Computed values

PET-OMAD-S (machine-learned potential) gives ordered Ge0.5Sn0.5S0.25Te0.75 (space group P4/mmm, No. 123) an E_f of -0.18 eV per atom.